crystal	space group	system	functional	surface energy per unit area [J/m²]
BeZn3S3Se	R3m	(11-20) surface, 3.8 Å film	PET-MAD-S 1.6 (machine-learned potential)	0.36
delta-WN	P-6m2	(11-20) surface, 5.7 Å film	DFT (PBE)	1.63
orthorhombic HfTi2V2N5(001) surface	Immm	22.4-Å-thick slab	PET-MAD-S 1.6 (machine-learned potential)	3.00
Ti2HfCN2	P-3m1	(10-10) surface, 5.3 Å film	DFT (LDA)	3.58
monoclinic ordered TiSi0.5Ge0.5(100) surface	C2/m	4.3-Å-thick slab	PET-OMAD-S (machine-learned potential)	1.13
alpha-AgGaO2(11-20) surface	-	7.5-Å-thick slab	DFT (PBEsol)	1.07
Zn2SeTe	P3m1	(11-20) surface, 6.1 Å film	DFT (LDA)	0.40
trigonal In2GaSb3(11-20) surface	P3m1	6.8-Å-thick slab	PET-OMAD-S (machine-learned potential)	0.44